Computed values

With a learned potential, at 300 K with vibrations, on a structure that the potential relaxed and DFT didn't, we obtain for Al$_3$Cr$_8$B$_6$ [Cmmm] a V(300 K) from an ML potential including phonons of 10.06 Å3/atom. Calculations on ZnAuLi$_6$ [Pm$\bar{3}$] with a learned potential, at 300 K with vibrations, on a structure that the potential relaxed and DFT didn't yield a V(300 K) from an ML potential including phonons of 16.58 Å3/atom. Calculations on Zr$_2$CSb [P6$_3$/mmc] with a learned potential, at 300 K with vibrations, on a structure that the potential relaxed and DFT didn't yield a V(300 K) from an ML potential including phonons of 17.75 Å3/atom. With a learned potential, at 300 K with vibrations, on a structure that the potential relaxed and DFT didn't, we obtain for MoZn9 [C2/m] a V(300 K) from an ML potential including phonons of 14.88 Å3/atom.